DFT results

compound	space group	functional	conduction-band effective mass [mₑ]
Na<sub>4</sub>RuN<sub>3</sub>	Cc, #9	r²SCAN	11.00
BiGaCrO<sub>6</sub>	P4<sub>2</sub>nm, #102	r²SCAN	5.00
Rb<sub>4</sub>LaU<sub>3</sub>Te<sub>8</sub>	R-3m, #166	r2SCAN+rVV10	0.48
V<sub>2</sub>O<sub>4</sub>F	Cc, #9	r2SCAN+U	2.60
NiP<sub>4</sub>O<sub>11</sub>	P2<sub>1</sub>/c, #14	r2SCAN+U	8.20
CuC3N7H4	P-1	r2SCAN+rVV10	10.00
C12H14Cl2N2O2	C2/c	r2SCAN+rVV10	2.70
Ni<sub>2</sub>FeGeO<sub>6</sub>	P1, #1	r2SCAN+U	3.40
Ca<sub>3</sub>Sn<sub>2</sub>Si<sub>4</sub>O<sub>14</sub>	C2/c, #15	r²SCAN	1.70
KTbGeS<sub>4</sub>	P2<sub>1</sub>, #4	r2SCAN+rVV10	1.20
Bi<sub>4</sub>V<sub>2</sub>O<sub>11</sub>	Cm, #8	r²SCAN	4.40
SnV<sub>2</sub>O<sub>7</sub>	Pa-3, #205	r²SCAN	2.00
C<sub>2</sub>HAgN<sub>4</sub>O<sub>2</sub>	P2<sub>1</sub>/c, #14	r2SCAN+rVV10	7.30
Ca2AgSbO6	P21/m	r²SCAN	1.30
Fr2LiAmI6	Fm-3m	r2SCAN+rVV10	2.50
Rb<sub>2</sub>BaSnTe<sub>4</sub>	I-42m, #121	r2SCAN+rVV10	0.42
Li<sub>3</sub>PdIn<sub>2</sub>O<sub>6</sub>	C2/m, #12	r²SCAN	2.20
Rb3CuHg2Cl8	P-3m1	r2SCAN+rVV10	0.44
CrSeS	P63mc	r2SCAN+rVV10	2.00
Rb2CaCeO4	P2/m	r²SCAN	29.00
SrLa<sub>2</sub>HfO<sub>6</sub>	R3, #146	r²SCAN	0.70
LuMg2MnH8	P-3m1	r²SCAN	0.63
CaBi<sub>2</sub>SnO<sub>6</sub>	R3, #146	r²SCAN	0.97
Ca<sub>2</sub>CdP<sub>2</sub>	Cmc2<sub>1</sub>, #36	r²SCAN	0.46
LaNbNi<sub>2</sub>Sn<sub>2</sub>	Pmn2<sub>1</sub>, #31	r²SCAN	0.77
SiS<sub>2</sub>	P2<sub>1</sub>/c, #14	r2SCAN+rVV10	0.75
LiVSi2O6	P21/c	r2SCAN+U	48.00
Cs<sub>3</sub>AcV<sub>2</sub>O<sub>8</sub>	P-3m1, #164	r²SCAN	1.50
BaCaMgF6	P-31c	r²SCAN	0.57
KLi<sub>3</sub>PbO<sub>4</sub>	P-1, #2	r²SCAN	0.55
RaGa<sub>2</sub>O<sub>4</sub>	P6<sub>3</sub>22, #182	r²SCAN	0.35
CsNa<sub>2</sub>TiBr<sub>6</sub>	P1, #1	r2SCAN+U+rVV10	9.30